Computed values

crystal & system & method & remark & E_vac − E_VBM [eV] \\
\hline
ordered GaSe0.5S0.5 & free-standing 2D crystal, two layers, parallel, S over a hollow & r2SCAN+rVV10 & doubtful & 5.7 \\
BiSbSTe2 & sheet, two layers, turned 180°, Te over Te & HSE06@PBE & doubtful & 5.1 \\
MoSeTe & free-standing 2D crystal, two layers, parallel, Te over Se & r2SCAN meta-GGA & doubtful & 5.7 \\
Bi2Se2Te & free-standing 2D crystal, two layers, parallel, Se over Te & PBE+D3(BJ) & - & 5.5 \\
CuI & free-standing 2D crystal, two layers, parallel, I over Cu & revPBE+D3(BJ) & - & 4.6 \\
Cd2AsI & free-standing 2D crystal, two layers, parallel, I over a hollow & PBE+D3(BJ) & doubtful & 4.2 \\
SnZnTe2 & sheet, two layers, turned 180°, Te over a hollow & PBE+D3(BJ) & doubtful & 5.6 \\
MoSSe & sheet, two layers, turned 180°, S over a hollow & vdW-DF-C09 & doubtful & 4.7 \\
BiSbSeTe2 & free-standing 2D crystal, two layers, parallel, Te over Se & HSE06 hybrid DFT & doubtful & 5.0 \\
PtSSe & free-standing 2D crystal, two layers, parallel, Se over Se & PBE+D3(BJ) & doubtful & 5.7 \\
InSe & sheet & DFT-LDA & - & 6.2 \\
BiSbSe3 & free-standing 2D crystal, two layers, parallel, Se over Se & PBE+D3(BJ) & doubtful & 5.5 \\
InSbSeTe2 & free-standing 2D crystal & r2SCAN meta-GGA & doubtful & 5.6 \\
GeC & free-standing 2D crystal, two layers, turned 180°, C over a hollow & DFT (PBEsol) & - & 4.6 \\
Bi2SeTe2 & free-standing 2D crystal, two layers, turned 180°, Te over Te & PBE+D3 & - & 5.2 \\
BiSnSbTe4 & free-standing 2D crystal, two layers, turned 180°, Te over a deeper Te & rev-vdW-DF2 & - & 5.0 \\
InGaSe2 & sheet & r2SCAN+rVV10 & doubtful & 6.4 \\
ordered InSe0.5S0.5 & free-standing 2D crystal & DFT-LDA & doubtful & 6.5 \\
GaInSeTe & free-standing 2D crystal, two layers, parallel, Se over Ga & HSE06@PBE & doubtful & 5.1 \\
MoTe2 & free-standing 2D crystal, two layers, turned 180°, Te over a hollow & rev-vdW-DF2 & - & 5.1 \\
Zn2AsBr & free-standing 2D crystal & HSEsol & - & 4.7 \\
CdF2 & sheet, two layers, parallel, F over Cd & DFT-LDA & - & 9.0 \\
Cd2PCl & free-standing 2D crystal, two layers, turned 180°, Cd over Cd & HSE06 hybrid DFT & doubtful & 4.8 \\
WS2 & free-standing 2D crystal, two layers, parallel, S over S & revPBE & - & 5.4 \\
LuLaGeI2 & free-standing 2D crystal, two layers, parallel, I over Lu & PBEsol+D3(BJ) & doubtful: the smearing may have much effect on the result & 4.4 \\
SnS2 & sheet, two layers, parallel, S over S & HSEsol & - & 7.4 \\
WSeTe & free-standing 2D crystal & HSE06 hybrid DFT & doubtful & 4.9 \\
SnSiCS & sheet, two layers, parallel, Sn over S & DFT-LDA & doubtful & 3.6 \\
GaSe & free-standing 2D crystal & LAK & - & 6.1 \\
InGaS2 & sheet & SCAN & doubtful & 6.5 \\
MoSe2 & free-standing 2D crystal, two layers, turned 180°, Se over Mo & PBE+D2 & - & 5.1 \\
ZnSnSe2 & free-standing 2D crystal & HSE03 & doubtful & 6.6 \\